First-principles data

formula	system	functional	restoring force on the SiCl group at t = 9.69 fs [eV/Å]	restoring force on the SiCl group at t = 20.1 fs [eV/Å]	restoring force on the SiCl group at t = 33.47 fs [eV/Å]	restoring force on the SiCl group at t = 48.68 fs [eV/Å]	restoring force on the SiCl group at t = 64.08 fs [eV/Å]	restoring force on the SiCl group at t = 86.08 fs [eV/Å]
Si0.5Ge0.5(100)-(2×1), with one H on each dimer atom, then modified (H replaced by Cl: 3.3 per nm²)	recoil ejection of SiCl from the surface, kick along the outward normal to the group SiCl as a whole, which has 2 Si-Si and 1 Si-Ge bonds to the surface and whose Si lies 2.00 Å below the highest atom, 1.22 nm² cell at 0 K, one trajectory after a recoil of 9.558 eV	r2SCAN molecular dynamics	3.33	4.44	3.24	1.84	1.56	1.01